Computed values

Calculations on Hg3SSe2 [P3m1] (uniaxial strain ε = -2.4% along [11-20]) with Stillinger-Weber (force field) yield a volume of 26.9 Å³/atom.